Simulation summary

compound & symmetry & case & theory & static permittivity, as AMSET was given it & polar phonon's effective energy [meV] \\
\hline
AuInSiTe4 & C2, monoclinic & - & phonons at Γ and the response to a field (r2SCAN) & 9.4 & 16 \\
cubic Li3Bi & Fm-3m & temperature: 300, bands: hse06, carriers: electrons, doping: 19 & phonons at Γ and the response to a field (r2SCAN+rVV10) & 24.0 & 30 \\
YGeTe3 & Cmc21, orthorhombic & temperature: 900, bands: hse06, carriers: holes, doping: 19 & phonons at Γ and the response to a field (r2SCAN+rVV10) & 11.9 & 22 \\
rutile-type MgH2 & - & temperature: 300, bands: hse06, carriers: electrons, doping: 19 & phonons at Γ and the response to a field (r2SCAN) & 9.3 & 125 \\